DFT results

| crystal | symmetry | theory | formation energy [eV/atom] |
|---|---|---|---|
| Ca2LaMg2In2 | R-3m, No. 166 | DFT-r2SCAN | -0.39 |
| Ba2CaWN4 | Pbca, No. 61 | DFT-r2SCAN | -1.21 |
| La7SbBr12 | R-3, No. 148 | r²SCAN+rVV10 | -1.96 |
| Zr5Sn3S | P63/mcm | DFT-r2SCAN | -0.98 |
| ZrCoIn | Pmma, No. 51 | DFT-r2SCAN | -0.31 |
| CsInPu2Cl8 | P2/m | r²SCAN+U | -2.13 |
| C24H34N2O12 | P-1, No. 2 | r²SCAN+rVV10 | -0.45 |
| NdCo3P2 | Pmmn, No. 59 | DFT-r2SCAN | -0.80 |